Calculations on zinc- and silicon-codoped wurtzite GaN, with 8.33% and 8.33% of cation sites occupied, respectively ((0001) film at -2% biaxial strain, one quasi-random Ga40Zn4Si4N48 cell, uniform polarization reversal through the layered hexagonal structure) with r2SCAN+rVV10 yield a mean travel of the anions relative to the cations of 1.341 Å and an effective charge of an anion over its travel of -2.91 e.
With RPBE ΔSCF on r2SCAN+rVV10 geometries, we obtain for a surface Pd atom (bonded to H and 9 Pd; level with the adsorbate-free surface's top heavy atom; one of 4 alike) beside reacted H2 (split into 2 × H (on Pd)) on clean (111) surface of palladium (coverage 0.95 per nm²) (remark: other products may be lower) a core-level Pd 3d5/2 binding energy (from the Fermi level, calibrated to one measured line) of 335.02 eV and a core-level Pd 3d5/2 binding-energy shift (relative to the substrate's own line) of -0.06 eV.
Calculations on MoCl5* → MoCl4* + Cl* on Mo(321) precovered with 7.2 CO/nm² (1.11 nm² cell) with optB88-vdW//rev-vdW-DF2 (remark: the same calculation in rev-vdW-DF2 missed its lab check on clean surfaces' barriers; the layer rearranges into a higher form than its reference, and a lower one may exist; the clean surface's value is doubtful) yield an energy of the transition state less that on the clean surface, both relative to the gas of 2.63 eV.
Calculations on GaSb (F-43m) with Si replacing 3.12% of the Sb atoms (5.5×10²⁰ cm⁻³) (periodic array of neutral dopants, at the undoped r2SCAN+rVV10 lattice, no spin-orbit coupling) with TASK on r2SCAN geometries (remark: the same calculation in HSE06 missed its lab check) yield a theoretical change in the band gap (undoped host with as many holes in jellium) of 0.001 eV, a rise of the absorption edge (undoped host with as many holes in jellium) of 0.505 eV, an optical effective mass (undoped host with as many holes in jellium) of 0.307 m_e and a unscreened plasma energy (undoped host with as many holes in jellium) of 1.57 eV.
With LC-ωPBE, we obtain for trivalent Si center back-bonded to two Si atoms and one O atom near the Si(001)/Al2O3 interface (0.6 Å into the Si from interface 2, the lower (001) face of Si against Al2O3, total charge 0, reaction: Si• + NH3 → Si-NH2 + H) (remark: one path at one site in one model; the bonds that change differ from those named; the released atom ends up bonded, not free; not checked against measurements) a reverse barrier of 1.21 eV.
Calculations on an O atom (bonded to 1 In, 1 Ga and 2 Zn; 2.10 Å from the defect) at an O vacancy with one H 4.3 Å away (charge +1; as H on metal; the missing O was bonded to 3 Ga and 1 Zn; the metals nearest to the vacant site are Ga at 2.1 Å, Zn at 2.2 Å, Ga at 2.4 Å, Ga at 2.5 Å and Ga at 3.1 Å) in amorphous InGaZnO4 of low density (5.53 g/cm³) with DFT (r2SCAN) (remark: such values missed their lab check; a learned potential made the glass; the structure isn't a minimum in HSE06) yield a quadrupole coupling C_Q of ¹⁷O of -1.94 MHz and a field-gradient asymmetry η of 0.43.
With r2SCAN+rVV10//rev-vdW-DF2, we obtain for Al(CH3CH(CH2)CH3)2(Me-amd) adsorbed on Al-terminated RuAl(100) (Me-amd: N,N'-dimethylacetamidinate) (remark: the same calculation in rev-vdW-DF2 missed its lab check on binding energies) a harmonic free energy of adsorption at 10 Pa (300 °C) of 0.08 eV.
Calculations on the gas-phase ligand exchange Ti(N(CH3)2)4 + AlI3 → Ti(N(CH3)2)3I + Al(N(CH3)2)I2 with ωB97X-D3(BJ) yield a reaction entropy at 298 K and 1 bar of -3.9 J/(mol K) and a zero-point contribution to the reaction enthalpy of 6.2 kJ/mol.
Calculations on the (833) face of wolfram (W) (#229) (unreconstructed, vicinal to (211)) with DFT-PBEsol (remark: not checked against measurements) yield a work function of 4.25 eV. Measurements on W (Im-3m) find a work function of 4.38 eV (contact potential).
With RPBE//rev-vdW-DF2, we obtain for CH3C(CH3)NCCH2 adsorbed on the NiSi (010) facet terminated by nickel and silicon (b axis shortest, c axis longest) (remark: the same calculation in rev-vdW-DF2 missed its lab check) a formation energy (against CH4(g), NH3(g) and H2(g)) of 5.91 eV.
With r2SCAN with semicore states, we obtain for a Zn atom (bonded to 4 O at 1.84 to 2.24 Å) in amorphous phase of In-Ga-Zn-O with 1:3:6 cation stoichiometry (defect-free, quenched sample 8) (remark: such values missed their lab check; a learned potential made the glass) a quadrupole coupling C_Q of ⁶⁷Zn of -39.1 MHz.
With hybrid DFT (HSE06), we obtain for polar orthorhombic (Pca21) Hf0.5Zr0.5O2 with Zn on 6.25% of the cation sites and W on 6.25% of the cation sites (stress-free, one quasi-random Hf14Zr14Zn2W2O64 cell) (remark: not checked against measurements) a lattice constant a of 5.258 Å, a lattice constant b of 5.025 Å and a lattice constant c of 5.063 Å.